Calculated properties

We ran PBE+D3(BJ) on AsSbSTe2 [R3m] (under 3 GPa pressure) and found that its volume is 25.0 Å³/atom.
When Cd2InSbO2 [I4/mmm] is calculated with WC, the average DOS within approximately ±0.2 eV of the Fermi level is 0.144 states/eV per atom.
We ran PBE+U on KMnGaF6 [Imma] and found that its heat of formation is -3.01 eV atom⁻¹.
Measurements on unstrained ZnTe (F-43m) find a band gap of 2.26 eV (298 K). When zinc telluride (+1.5% [110] uniaxial strain) is calculated with r²SCAN, the computed direct band gap is 1.770 eV.
We ran PBE+SOC on Ti2SnMoS8 [C2/m] and found that its average DOS within approximately ±0.4 eV of the Fermi level is 0.407 states/eV per atom.
We ran GGA-PBEsol on InGa5N6 [Cm] (+1% uniaxial strain along [001]) and found that its volume is 12.1 Å³/atom.
We ran r²SCAN on Ni3Bi4O6F6 [I-43m] and found that its net magnetization is 0.10 Bohr magnetons per atom.
When GeSi2N4 [P21/m] (-1% biaxial strain in the (001) plane) is calculated with GGA-PBEsol, the average in-plane normal stress (+ tensile, − compressive) is -4.222 GPa.